First-principles data

formula; symmetry; system; method; remark; result
Ge; Fd-3m; in hydrostatic tension; RPBE; not checked against measurements; "ideal hydrostatic tensile strength (first maximum of the true stress) 8.27 GPa; average engineering linear strain at the stress maximum 16 %"
the reaction Al(CH3)3Cl* → Al(CH3)2Cl* + CH3* on Al/Ni-terminated NiAl(110); -; -; harmonic transition-state theory on optB88-vdW//rev-vdW-DF2; the same calculation in rev-vdW-DF2 missed its lab check on barriers; "200 °C forward rate constant, log10(k/s⁻¹) 11.5; 300 °C forward rate constant, log10(k/s⁻¹) 11.9; 400 °C forward rate constant, log10(k/s⁻¹) 12.2; 300 °C reverse rate constant per site at unit coverages, log10(k/s⁻¹) 8.7"
bare Si(100) in the p(2×2) buckled-dimer reconstruction; -; BCl3 adsorbed, 1.18 nm² of surface per supercell; r2SCAN+rVV10; -; "μ_cell(after adsorption) − μ_cell(before adsorption), positive for the positive end outward -0.59 e Å; vibrational zero-point term in the adsorption energy 0.00 eV; harmonic ΔS of adsorption at 250 °C and 1 bar -158 J/(mol K)"
HCOO* dissociation to HCO* + O* at the (110) surface of tungsten; -; -; RPBE//rev-vdW-DF2; not checked against measurements; energy change of the surface reaction, each species adsorbed on its own -1.67 eV
gaseous SnBrI; -; name: bromoiodotin; CCSD(T)//ωB97X-D3(BJ); not checked against measurements; "VIE 9.21 eV; adiabatic ionization energy 9.08 eV; adiabatic electron affinity (AEA) 1.82 eV"
the reaction H2* → 2 H* on Cu(111); -; -; optB88-vdW//rev-vdW-DF2; not checked against measurements; energy change of the surface reaction, each species adsorbed on its own -0.27 eV
CH adsorbed on Ir(111); -; slab area 1.03 × 10⁻¹⁴ cm² per cell; rev-vdW-DF2; -; "work function for an areal density of 13.6 adsorbates per nm² 3.21 eV; average net Bader charge on each adsorbate at 13.6 nm^-2 -0.31 e; work function for an areal density of 15.5 adsorbates per nm² 2.98 eV; average net Bader charge on each adsorbate at 15.5 nm^-2 -0.31 e"
the first transition state in the aqueous oxidation of the Si-C bond of Si(OH)3-CH2SiH3 (a cluster model of SiC or SiCO) by H2O2 with F⁻; -; "3 further explicit waters, etchant at 1 mol/L, its parts already together, multistep oxidation; at this point: Si-O forms and H transfer"; B3LYP-D4/C-PCM; -; "distance between the central Si and the leaving C 1.863 angstrom; magnitude of the imaginary wavenumber 106 cm^-1; length of the forming Si–O bond 2.080 angstrom; entering group–reaction centre–leaving group angle 84 degrees"
gas-phase dissociation GeMe(OH) → GeMe + OH; -; -; ωB97M-V//ωB97X-D3(BJ); not checked against measurements; BDE at 0 K 4.38 eV
F–Re pair (neutral atoms, isolated); -; lowest electronic state located, positive if the negative end points away from Re; scalar-relativistic r2SCAN; -; "μ at 1.1 Å separation -2.54 D; μ at 1.2 Å separation -1.80 D; μ at 1.3 Å separation -1.13 D; μ at 1.4 Å separation -0.79 D; μ at 1.5 Å separation -0.14 D; μ at 1.6 Å separation 0.58 D"
TiC; Fm-3m; (311) surface, 15.7 Å slab, cut between atomic planes 0.65 Å apart, with C outermost on one side and Ti on the other, reconstructed in a cell of 5.30 × 6.12 Å at 107°, on the side cut with Ti outermost, for the Ti atom 1.23 Å below the outermost atom; r²SCAN; "may depend on the slab's thickness; r2SCAN probably overstates the clean faces' magnetism"; "net Bader charge 1.68 e; shortest titanium-carbon distance 2.047 angstrom; magnetic moment on the atom 0.15 Bohr magnetons"
gaseous Hf(NH2)2⁻; -; doublet, anion of: diamidohafnium; ωB97X-D3(BJ); more diffuse functions might bind the anion more; "distance between the central Hf atom and a coordinating N atom 2.073 angstrom; N-Hf-N bond angle 137 degrees"